First-principles data

Calculations on MoF6 adsorbed on bare β-Ga2O3(010) (coverage 0.73 per nm², reacted: split into MoF4 (on Ga and O) and 2 × F (on Ga), 2 Mo-F bonds opened) with r2SCAN+rVV10 (remark: not checked against measurements; the surface is metastable, as it has a lower form; other products may be lower) yield a reactive adsorption energy from the gas (negative if exothermic) of -5.08 eV. Calculations on the gas-phase protolysis Pt(MeCp)(CH3)3 + N2H4 → Pt(NH2NH)(MeCp)(CH3)2 + CH4 with r2SCAN-D4//ωB97X-D3(BJ) (remark: the same calculation in ωB97M-V missed its lab check on activation energies) yield an activation enthalpy at 298 K (from separated reactants, singlet path) of 146.3 kJ/mol. With DFT-r2SCAN, we obtain for an O atom (bonded to 2 In, 1 Ga and 1 Zn; 3.84 Å from the defect) at interstitial H (charge +1; as a hydroxyl; nearest metals Ga at 2.3 Å, Ga at 2.5 Å, Zn at 2.6 Å, In at 2.7 Å and Zn at 3.2 Å) in amorphous In-Ga-Zn oxide (In:Ga:Zn = 2:2:1) (remark: such values missed their lab check; a learned potential made the glass) a quadrupole coupling C_Q of ¹⁷O of -2.77 MHz and a field-gradient asymmetry η of 0.86. With HSE06 on HSE06+D3(BJ) geometries, we obtain for an S atom (bonded to 3 W at 2.39 to 2.41 Å and 1 Hf at 2.94 Å; 1.5 Å into the monolayer WS2 from the interface) in a stack of non-crystalline HfO₂ on top of a single WS₂ monolayer (remark: one small model of the interface) an intrinsic-atomic-orbital (IAO) charge of S (ground state) of -0.21 e. Calculations on layered hexagonal (held flat) AlN with Lu on 8.33% of the cation sites (clamped to the wurtzite phase's (0001) plane at -1% biaxial strain, one quasi-random Al44Lu4N48 cell) with r2SCAN+rVV10 yield an effective coordination number of Al of 3.3, a mean bond length of Al of 1.803 Å, an effective coordination number of Lu of 4.3, a mean bond length of Lu of 2.082 Å, an effective coordination number of N of 3.2 and a mean bond length of N of 1.810 Å. With DFT-r2SCAN, we obtain for N migration by the vacancy mechanism in 3C-SiC (space group F-43m) (path: the lowest for long-range travel, on C's site, paired with a vacancy of C, charge +1) (remark: not checked against measurements) a migration barrier of 4.04 eV. With rev-vdW-DF2, we obtain for PEt3 adsorbed on bare Cu(111) (coverage 0.67 per nm², intact) a shortest bond from adsorbate P to surface Cu of 2.29 Å. Calculations on the R3m phase of InGaZnO₄ with aluminum impurities occupying 4% of the indium lattice sites (4.9×10²⁰ per cm³) (Ga and Zn ordered into separate layers, periodic impurities in the neutral charge state, lattice vectors from r2SCAN before doping, SOC off) with DFT-r2SCAN (remark: the same calculation in HSE06 missed its lab check) yield a computed change in the band gap on doping (between the host-like band edges) of 0.004 eV. Calculations on an intermediate of the gas-phase oxidative addition Ru(dmbd)(CO)2 + CH4 → RuH(dmbd)(CH3)(CO)2 (singlet, with both the old and the new bonds; dmbd: 2,3-dimethylbutadiene) with ωB97X-D3(BJ) yield a C-H distance (bond that the reaction breaks) of 1.12 Å, a C-H Mayer bond order (bond that the reaction breaks) of 0.87, a Ru-C distance (bond that the reaction forms) of 2.70 Å, a Ru-C Mayer bond order (bond that the reaction forms) of 0.19, a Ru-H distance (bond that the reaction forms) of 2.03 Å and a Ru-H Mayer bond order (bond that the reaction forms) of 0.13. With DD-r2SCAN, we obtain for O on N's site in Si2N2O (space group Cmc21) (in its lowest form at each charge) (remark: not checked against measurements) a relaxation volume (charge +1, Fermi level at the valence band top) of -5.1 Å³, a relaxation volume (charge +1, Fermi level at the conduction band bottom) of 5.1 Å³, a slope of the formation energy with tensile biaxial strain in the (001) plane (charge +1, Fermi level at the valence band top) of 76 meV/% and a slope of the formation energy with tensile strain under uniaxial stress along [100] (charge +1, Fermi level at the valence band top) of 33 meV/%. Calculations on a Sn–vacancy defect pair (Sn_{Ga}–V_{O}) in IGZO (space group P2/m, monoclinic) (ordered cation sublattice, most stable configuration taken separately for each charge state) with DFT-r2SCAN (remark: not checked against measurements) yield a relaxation volume (charge +1, Fermi level at the valence band top) of 4.5 Å³, a relaxation volume (charge +1, Fermi level at the conduction band bottom) of 7.6 Å³, a slope of the formation energy with tensile biaxial strain in the (001) plane (charge +1, Fermi level at the valence band top) of 116 meV/% and a slope of the formation energy with tensile strain under uniaxial stress along [100] (charge +1, Fermi level at the valence band top) of 34 meV/%. With HSE06 ΔSCF on r2SCAN+rVV10 geometries, we obtain for a C atom (in C3H10NOSi; bonded to 3 H and Si) of the adsorbed product of the step O-SiMe2(NMe2)* + H2O → O-SiMe(NMe2)(OH)* + CH4 (earlier: SiMe2(NMe2)2 binds at O-H and loses NMe2 as HNMe2) on SiO₂(101) (α-cristobalite, single SiOH: 4.9 nm⁻²) (adsorbed at a surface density of 0.61 × 10¹⁴ per cm²) (remark: not checked against measurements; the product may have lower forms) a core-level C 1s binding-energy shift (relative to C bonded to 3 H and Si in gaseous SiMe2(NMe2)2) of 0.57 eV. Calculations on a Ga atom (bonded to 4 O at 1.81 to 1.97 Å) in a-InGaO (In:Ga = 1:1) (quenched, defect-free, sample ID 3) with r2SCAN with semicore states (remark: such values missed their lab check; a learned potential made the glass) yield a quadrupole coupling C_Q of ⁷¹Ga of 32.4 MHz. With r2SCAN (VASP), we obtain for C-site Si at the (111) ISF in carbon (space group Fd3̄m, cubic) (q = 0) (remark: not checked against measurements) a segregation energy (on the site nearest the fault plane, negative if bound) of -0.397 eV and a change in the fault energy per 1% of sites (estimated for a dilute random solution) of -13.1 mJ/m². With transition-state theory on r2SCAN+rVV10, we obtain for bis(cyclopentadienyl)dihydridomolybdenum adsorbed on a full inhibitor layer of bis(dimethylamino)dimethylsilane (bound by SiMe2(NMe2)2 → SiC6H17N2* + ½ H2; 2.0 per nm²) on bare (110) face of molybdenum (A = 1.54 nm² per cell) (remark: not checked against measurements; with estimated vibrations) a Arrhenius activation energy of molecular desorption (250 °C) of 0.60 eV, a log10 of the prefactor of molecular desorption in s⁻¹ (250 °C) of 17.0, a log10 of the rate constant of molecular desorption in s⁻¹ (150 °C) of 9.8, a log10 of the rate constant of molecular desorption in s⁻¹ (250 °C) of 11.2 and a log10 of the rate constant of molecular desorption in s⁻¹ (350 °C) of 12.1. Calculations on the reaction Ru(EtCp)2 → Ru(EtCp)* + EtCp* (Ru(EtCp)2 = bis(ethylcyclopentadienyl)ruthenium) at a full inhibitor layer of 3-hexyne (bound by hexyne → C6H9* + ½ H2; 3.4 per nm²) on bare (110) face of tungsten (A = 1.48 nm² per cell) with r2SCAN+rVV10 (remark: not checked against measurements; from a constrained structure, not a true saddle; its electronic state is in doubt) yield a transition-state energy (relative to the separated reactants) of 8.43 eV, an activation barrier (from the adsorbed state) of 9.19 eV and a shift of the transition-state energy by the inhibitor (inhibited less uninhibited surface, each at its best site) of 11.85 eV. Calculations on the gas-phase dissociative ionization e⁻ + ZrCp2Me2 → ZrCp2Me + CH3⁺ + 2 e⁻ with B2GP-PLYP-D3(BJ)//ωB97X-D3(BJ) (remark: not checked against measurements) yield a thermochemical threshold energy at 0 K of 12.41 eV. With r2SCAN+rVV10, we obtain for the reaction Si-O + H2O → Si-OH + H-O of one molecule with one Si-O bond in Al₂SiO₅ glass (encounter complex before reaction at one typical 1.6 Å bond, first shell of attacked Si: 4 O, of departing O: 2 Si, angle at O 137°) (remark: a learned potential made the glass; other bonds change too) a Bader charge of the attacked Si of 3.25 e, a Bader charge of the leaving O of -1.64 e, a Bader charge of the molecule's O of -1.34 e and a Bader charge of the transferred H of 0.65 e. With DFT-r2SCAN, we obtain for Ca vacancy in CaSi (space group Cmcm) (remark: not checked against measurements; uses lower magnetic states in which it wasn't relaxed) a migration volume (along c) of 8.7 Å³, a Vineyard attempt frequency (along c) of 3.0 THz and a magnitude of the saddle's imaginary frequency (along c) of 3.6 THz. With r2SCAN+rVV10, we obtain for a free-standing (100) film of 10 cation layers cut from brookite (Pbca) TiO2 (indexed on a 9.2 × 5.4 × 5.1 Å cell, bare) (remark: not checked against measurements) a surface stress along the cell's 5.12 Å edge (positive if tensile) of -4.37 N/m, a surface stress perpendicular to the cell's 5.12 Å edge (positive if tensile) of -1.31 N/m and a magnitude of the shear surface stress along the cell's 5.12 Å edge of 0.00 N/m. Calculations on an unsupported 0.71-nm-thick nanosheet with (0001) faces, made of tungsten carbide (space group P6̄m2, hexagonal) (5-layer slab, W-terminated on both sides) with DFT-r2SCAN (remark: not checked against measurements) yield an excess energy over the bulk crystal (0 K, surplus atoms referred to W metal) of 0.661 eV/atom and an excess energy per nominal surface area (0 K, surplus atoms referred to W metal) of 3.59 J/m². With HSE06 (partly with r2SCAN force constants) + T-matrix and Boltzmann transport, we obtain for a Cu interstitial (Cuᵢ) in cubic indium sesquioxide (charge state +1, free-carrier scattering neglected) (remark: the same calculation in r2SCAN missed its lab check on dopants that give free carriers; the defect's scattering is probably a little low; rough, as it's largely extrapolated to long waves) a lattice thermal conductivity at 300 K (1e21 defects/cm³) of 3.74 W/(m K). Calculations on polar orthorhombic (Pca21) Hf₀.₅Zr₀.₅O₂ with Ga on 6.25% of the cation sites and compensating vacancies on 1.56% of the O sites (ε = -3% (biaxial), (001) film, Hf₁₅Zr₁₅Ga₂O₆₃ SQS supercell, uniform P reversal, oxygen moving across the cation planes via a Pbcm structure) with DFT (LDA) (remark: the same calculation in r2SCAN+rVV10 missed its lab check; real films switch at far lower fields) yield an intrinsic coercive field from the path's steepest slope (forward) of 14.2 MV/cm and an intrinsic coercive field from the path's steepest slope (backward) of 13.9 MV/cm. With B2GP-PLYP-D3(BJ)//ωB97X-D3(BJ), we obtain for the gas-phase dissociative electron attachment e⁻ + InMe2(SiCl3) → InMe2⁻ + SiCl3 (remark: not checked against measurements) a thermochemical threshold energy at 0 K of 1.61 eV. With DFT-HSE06, we obtain for wurtzite GaN with Ca on 8.33% of the cation sites and Si on 8.33% of the cation sites (stress-free, one quasi-random Ga40Ca4Si4N48 cell, single domain) (remark: not checked against measurements) a piezoelectric constant e33 of 0.77 C/m², a piezoelectric constant e31 of -0.38 C/m², a piezoelectric constant e15 of -0.32 C/m² and a piezoelectric constant e31,f of a clamped film of -0.61 C/m². With ωB97M-V/SMD//B3LYP-D4, we obtain for the aqueous cleavage of the Y-O bond of Y(OH)2(H2O)-OY(OH)2(H2O) (a cluster model of Y2O3) by HF2⁻ (3 further explicit waters, etchant at 1 mol/L, a path on which the metal first binds the new group) (remark: this method missed its lab check; includes the metal's uptake of water; the metal may hold too few waters; forms with a further bridge, which can be much lower, were left out) a Gibbs energy of the reactant complex relative to the separated reactants (25 °C) of -61.3 kJ/mol, a Gibbs energy of the first transition state relative to the separated reactants (Y-F forms, 25 °C) of -45.2 kJ/mol, a Gibbs energy of the first intermediate relative to the separated reactants (with the bond whole and a new group other than water on the metal, 25 °C) of -109.5 kJ/mol, a Gibbs energy of the second transition state relative to the separated reactants (Y-F forms, 25 °C) of -69.2 kJ/mol, a Gibbs energy of the second intermediate relative to the separated reactants (with the bond whole and a new group other than water on the metal, 25 °C) of -129.7 kJ/mol and a Gibbs energy of the third transition state relative to the separated reactants (Y-O breaks, 25 °C) of -84.9 kJ/mol. Calculations on H₂O on unpassivated, bare Al(111) (intact molecule, surface coverage 0.91 nm^-2) with r2SCAN+rVV10 (remark: this method missed its lab check) yield an adsorption energy (negative if bound) of -0.42 eV. With r2SCAN on r2SCAN+rVV10 geometries, we obtain for the reaction Si-CH3 + H2 → Si-H + CH4 of one molecule with one Si-CH3 bond in a-SiC:H (42 at.% H, Si₄₀C₄₄H₆₀) (at one typical 1.88 Å bond of the attacked SiC4 unit, leaving-group C attached to 3 H and 1 Si, its other bonds at 109°, 112° and 113° to this one) (remark: the same calculation in r2SCAN+rVV10 missed its lab check on reaction energies; the glass is a bond-switching model) a reaction energy (from the free gas and the empty glass, with the by-product removed to the gas, negative if favourable) of -0.32 eV. Calculations on HfI4 adsorbed on a full inhibitor layer of butanethiol (bound by BuSH + OH* → C4H9S* + H2O; 3.3 per nm²), less one molecule per cell, on a-HfO₂ (6.7 OH/nm²) (A = 1.19 nm² per cell) with ωB97M-V//r2SCAN+rVV10 (remark: not checked against measurements; one patch of a glass that a learned potential made) yield a molecular adsorption energy (negative if bound) of -1.88 eV. With r2SCAN+rVV10, we obtain for the band of the rock of SiH2 bonded to Si (mixed with the wag of SiH2 bonded to Si; one mode per cell) at the reacting site after the step Si2H6(g) → Si2H5* + H* (at the two atoms of one dimer (bare Si and bare Si)) on clean Si0.75Ge0.25(001)-2×1 (in-plane cell area of 2.4 nm²) (remark: the product may have lower forms) a share of the named motion in the band of 45 %. With transition-state theory on r2SCAN+rVV10, we obtain for the reaction Mo(CO)6 → MoC6O6(NH2)* (in which the surface's Si-N bond parts, with what it took from the surface in brackets) at a full inhibitor layer of methanesulfonic acid (bound by MeSO3H + NH2* → CH3SO3* + NH3; 3.4 per nm²) on amorphous Si₃N₄ surface with 4.3 NH₂ nm⁻² and 4.3 NH nm⁻² (1.16 nm² periodic slab, gas held at 10 Pa) (remark: not checked against measurements; an unconfirmed saddle; its edge-sharing tetrahedra may be unusually reactive; one patch of a glass that a learned potential made; the slab has a lower form; with estimated vibrations) a log10 of the prefactor of the reaction from the adsorbed state in s⁻¹ (250 °C) of 12.2 and a log10 of the rate constant of the reaction from the adsorbed state in s⁻¹ (250 °C) of -10.5. With rev-vdW-DF2, we obtain for one Au atom on suspended single-layer 1H-NbS₂ with two vertically aligned S vacancies, one per face (remark: the same calculation in r2SCAN+rVV10 missed its lab check) a binding energy (at its deepest site, against the free atom, positive if bound) of 4.03 eV, an energy relative to the free atom (at the transition state for passing through) of -2.67 eV, an energy relative to bulk Au (at its deepest site) of -0.66 eV, an energy relative to bulk Au (at the transition state for passing through) of 0.70 eV, an energy relative to an adatom on the pristine sheet (at its deepest site) of -2.02 eV and an energy relative to an adatom on the pristine sheet (at the transition state for passing through) of -0.66 eV.